DFT results

Calculations on GaN(10$\bar{1}$0) covered by TiAl$_3$ with r2SCAN with HSE06 band edges (remark: this method failed its lab check) yield an electron barrier height of 0.52 eV and a hole barrier height of 2.63 eV. With DFT-r2SCAN, we obtain for GaN(0001) covered by ScPt$_3$ an interface energy E$_{int}$ of 1.40 J/m^2.